{"formula": "Cu2O(100) slab with 5.6 bridge-bonded OH per nm² (native Cu oxide model)", "case": "reaction O-H* + Hf(OtBu)4 → O-Hf(OtBu)3* + tBuOH (Hf(OtBu)4 = tetrakis(tert-butoxo)hafnium), supercell area 1.43 nm², p_gas = 10 Pa", "xc": "transition-state theory on r²SCAN+rVV10", "remark": "this method missed its lab check on sticking probabilities; crowded by its periodic images", "log kb (base 10, backward reaction, s⁻¹) at 250 °C": 6.0, "log10 of the fraction of impinging molecules that react at 250 °C": -0.1}
{"formula": "low-density a-InGaZnO4 model with ρ = 5.24 g·cm⁻³", "case": "Zn atom (neighbours O at 1.89, 1.92, 2.00 and 2.01 Å; nearest metal Ga at 2.73 Å; 2.33 Å from the defect) at interstitial H (charge 0; as H on metal; nearest metals Zn at 1.7 Å, Zn at 2.3 Å, Zn at 2.9 Å, Ga at 3.1 Å and In at 3.4 Å)", "xc": "DFT (r2SCAN)", "remark": "a learned potential made the glass; the isotropic part lacks core polarization; this form is never the stable one in HSE06", "⁶⁷Zn isotropic hyperfine parameter A_iso [MHz]": -13.5, "smallest-magnitude principal component of the zinc-67 hyperfine interaction [MHz]": -12.6, "zinc-67 principal hyperfine parameter A of intermediate magnitude [MHz]": -13.1, "largest-magnitude principal value of the ⁶⁷Zn hyperfine tensor [MHz]": -14.7}
{"formula": "α-cristobalite SiO2(101) terminated by 4.9 non-geminal single silanol groups per nm²", "case": "reaction O-MoCl4* + AlMe3 → O-MoMeCl3* + AlMe2Cl (ligand swap with a co-reactant; following O-H* + MoCl5 → O-MoCl4* + HCl; the grafted Mo is bonded to one O of the surface), periodic surface cell, 1.63 nm²", "xc": "r²SCAN+rVV10", "remark": "not checked against measurements", "adsorption energy before reaction, E(adsorbed) − E(separated) [eV]": -0.93, "overall reaction energy, from separated reactants to separated products [eV]": -0.77, "ΔE_rxn from the separated reactants to the adsorbed products, prior to desorption [eV]": -1.03, "ΔE_des of the gaseous product [eV]": 0.26}
{"formula": "otherwise H-covered Ge(001)-2×1, with its top layer of Si", "case": "band of the Si-H stretch of SiH2 bonded to two Ge (the lower in wavenumber of 2 such; one mode per cell) at the reacting site before the step Cl* + H* → HCl(g) (with both atoms from the first of two neighbouring top atoms that aren't dimerised (SiH-Cl and SiH-H); each site atom also has an outer H), 2.6 nm² cell", "xc": "r²SCAN+rVV10", "remark": "not checked against measurements; this method's intensities are noisy on Si and Ge, and weak ones by twofold or more", "IR intensity per cell with the field normal to the surface [km/mol]": 1.0}
{"formula": "a-Si3N4 with an areal density of 4.3 per nm² for NH2 and 4.3 per nm² for NH", "case": "reaction N-H* + HfCp(NMe2)3 → N-Hf(C5H5)(NMe2)2* + HNMe2 (HfCp(NMe2)3 = (cyclopentadienyl)tris(dimethylamido)hafnium) at a full inhibitor layer of benzotriazole (bound by benzotriazole + NH2* → C6H4N3* + NH3; 3.4 per nm²), supercell area 1.16 nm², p_gas = 10 Pa", "xc": "transition-state theory on optB88-vdW//r²SCAN+rVV10", "remark": "not checked against measurements; from a constrained structure, not a true saddle; its edge-sharing tetrahedra may be unusually reactive; one patch of a glass that a learned potential made; the slab has a lower form; with estimated vibrations", "log10(k/s⁻¹) from the adsorbed state at 250 °C": -42.5}
{"formula": "atomic C on CH-precovered Ir(111) (3.9 CH/nm²)", "case": "cell cross-section 1.03 nm^2", "xc": "r²SCAN+rVV10//rev-vdW-DF2", "remark": "the same calculation in rev-vdW-DF2 missed its lab check on clean surfaces", "E_f (vs. CH4(g), H2(g)) [eV]": 1.77, "adsorption energy relative to that on the clean surface (positive = destabilized) [eV]": 0.36}
{"formula": "diamond cubic Si", "case": "boron in an interstitial position (B_i), in the q = +1 charge state", "xc": "hybrid DFT (HSE06)", "remark": "from a small supercell, whose images affect the defect strongly", "smallest eigenvalue of the on-site force-constant matrix of B [eV/Å²]": 7.0, "intermediate principal value of the onsite force-constant tensor Φii of the boron atom [eV/Å²]": 7.0, "on-site IFC of B (stiffest axis) [eV/Å²]": 19.3}
{"formula": "wurtzite AlN with B on 16.7% of the cation sites", "case": "(0001) film at -2% biaxial strain, one quasi-random Al40B8N48 cell, uniform polarization reversal through the layered hexagonal structure", "xc": "DFT-LDA", "remark": "the same calculation in r2SCAN+rVV10 missed its lab check; real films switch at far lower fields", "Ec (intrinsic, max. path slope, forward) [MV/cm]": 46.2, "ideal coercive field from the steepest point of the switching energy profile, backward [MV/cm]": 46.1}